Calculated properties

Formula; Case; Functional; Remark; Result
HfS2, P-3m1 phase, with 11.1% of Hf replaced by V (1.7 × 10^21 cm^-3); bulk layered host at its undoped r2SCAN+rVV10 lattice constants, regularly spaced neutral dopants, without spin-orbit effects; r²SCAN on r²SCAN+rVV10 geometries; "not checked against measurements; the valence band edge is ill-defined"; "theoretical centroid of the second-lowest majority-spin impurity band in the band gap, measured from the valence band maximum 0.65 eV; theoretical bottom of the second-lowest majority-spin impurity band in the gap above the valence band edge 0.55 eV; theoretical second-lowest majority-spin in-gap impurity band, top above E_VBM 0.68 eV; filling of the second-lowest majority-spin dopant-induced band in the gap 0.0 %; V character of the second-lowest majority-spin impurity band in the band gap 79 %; proportion of the second-lowest in-gap impurity band localised on the neighbours of V (majority spin) 10 %"
reaction Ir(MeCp)(cod)* → Ir(MeCp)* + cod* on Ir(211) precovered with 7.7 CO per nm²; 1.82 nm² cell, cod: 1,5-cyclooctadiene; rev-vdW-DF2; "this method missed its lab check on clean surfaces' barriers; a lower path may have been missed; DFT didn't follow the whole path"; "activation energy from the adsorbed reactant 1.52 eV; apparent activation barrier, referenced to the gas-phase reactant 0.15 eV"